DFT results

ZnCdW₂Se₈ (P2) by HSE06 (remark: doubtful: it includes the strain energy of another functional's geometry) -> mixing energy relative to ZnWSe₄ and CdWSe₄ in the Pnc2 structure 3.850 meV per atom